Computed values

We ran PBEsol on the band of the O-H stretch of weakly hydrogen-bonded OH bonded to Al (one mode per cell) at the reacting site after the step O-H* + HfCl4 → O-HfCl3* + HCl on AlN(10-10), with one OH on each top Al and one H on each top N (0.9 nm² cell) (remark: the product may have lower forms) and found that its mean length of the stretching bonds is 0.973 Å.
When the reaction Ru(dmbd)(CO)3* + O* → Ru(dmbd)(CO)2* + CO2* on Ru(10-15) (dmbd: 2,3-dimethylbutadiene) is calculated with harmonic transition-state theory on rev-vdW-DF2 (remark: this method missed its lab check on barriers; the barrier may be far too high, as the path may not begin at the reactant's lowest pose; only an estimate, as no saddle converged), the log10 of the forward rate constant in s⁻¹ (200 °C, per site at unit coverages) is -1.2, the log10 of the forward rate constant in s⁻¹ (300 °C, per site at unit coverages) is 1.3 and the log10 of the forward rate constant in s⁻¹ (400 °C, per site at unit coverages) is 3.2.
We ran HSE06 on Sr on Hf's site next to Ti on Hf's site in monoclinic HfO2 [P21/c] (in its lowest form at each charge) (remark: not checked against measurements) and found that its change in formation energy at a hydrostatic volume change of -1.5% (charge -2, Fermi level at the valence band top) is 233 meV, its change in formation energy at a hydrostatic volume change of +1.5% (charge -2, Fermi level at the valence band top) is -213 meV, its change in formation energy at -2% biaxial strain in the (001) plane (charge -2, Fermi level at the valence band top) is 393 meV, its change in formation energy at +2% biaxial strain in the (001) plane (charge -2, Fermi level at the valence band top) is -355 meV, its change in formation energy at -1% strain under uniaxial stress along [100] (charge -2, Fermi level at the valence band top) is 137 meV and its change in formation energy at +1% strain under uniaxial stress along [100] (charge -2, Fermi level at the valence band top) is -141 meV.
When V_As near the Al2O3/As-terminated In0.5Ga0.5As(001) interface (1.1 Å into the In0.5Ga0.5As from interface 1, the upper As-terminated (001) face of In0.5Ga0.5As against Al2O3, at a site bonded to 1 Al + 1 Ga + 1 In) is calculated with r2SCAN (remark: one site in one model; not converged with the cell's size; the same calculation in HSE06 missed its lab check), the effective correlation energy U (charge +2) is -0.66 eV.